Calculated properties

- a-SiO2 surface at a coverage of 4.1 OH/nm², band of the antisymmetric Si-C stretch of CH3 bonded to Si (mixed with the rock of CH3 bonded to Si; motion of the slab's own bonds; 2 modes per cell) at the reacting site after the step O-H* + SiMe3Cl → O-SiMe3* + HCl, 1.5 nm² per periodic cell: GGA-PBEsol (remark: not checked against measurements; one small patch, and a learned potential made the glass; the product may have lower forms; less sure, as it couples to atoms that were held; rough, from few k-points) in-plane infrared intensity Ix + Iy per cell 29 km/mol
- β-Si3N4(0001) functionalized with OH at 6.0/nm² and NH at 6.0/nm², band of the rock of CH3 bonded to N (mixed with the antisymmetric deformation of CH3 bonded to N; the highest in wavenumber of 3 such; 3 modes per cell) at the reacting site after the step O-H* + Hf(NMe2)4 → O-Hf(NMe2)3* + HNMe2, 1.5 nm² per periodic cell: r2SCAN+rVV10 (remark: not checked against measurements; the product may have lower forms) absolute IR intensity A per cell (E-field perpendicular to the surface) 12 km/mol
- bare Si(001) slab with the (2×1) reconstruction, band of the Si-Si stretch of SiH2 bonded to two Si (mixed with the motion of the slab's own bonds; Si-Si stretch of SiH2 bonded to Si; one mode per cell) at the reacting site after the step Si2H6(g) → Si2H5* + H* (at the two atoms of one dimer (bare Si and bare Si)), 2.4 nm² per periodic cell: r2SCAN+rVV10 (remark: not checked against measurements; the product may have lower forms) absolute IR intensity A per cell (E-field perpendicular to the surface) 0.0 km/mol
- bare Ru(0001), band of the Zn-C stretch of CH2 bonded to C and Zn (one mode per cell) at the reacting site before the step ZnEt* → Zn* + Et* (earlier: ZnEt2 dissociates at its bond to Et), 1.0 nm² cell: r2SCAN+rVV10 (remark: not checked against measurements) absolute IR intensity A per cell (E-field perpendicular to the surface) 5.5 km/mol
- Mo(110) (clean), band of the antisymmetric C-H stretch of CH3 bonded to Si (2 modes per cell) at the reacting site before the step F* + SiMe3* → SiMe3F (earlier: SiMe3F dissociates at its bond to F), 1.1 nm² per periodic cell: GGA-PBEsol (remark: not checked against measurements) absolute IR intensity A per cell (E-field perpendicular to the surface) 2.3 km/mol
- amorphous InGaZnO4 with 6.9 OH per nm², band of the antisymmetric Al-C stretch of CH3 bonded to Al (mixed with the skeletal bend at Al bonded to two C and two O; one mode per cell) at the reacting site before the step O-H* + O-AlMe2* → (O)2AlMe* + CH4 (earlier: AlMe3 monomer binds at O-H and loses Me as CH4), 1.2 nm² cell: GGA-PBEsol (remark: not checked against measurements; one small patch, and a learned potential made the glass; rough, from few k-points) in-plane infrared intensity Ix + Iy per cell 180 km/mol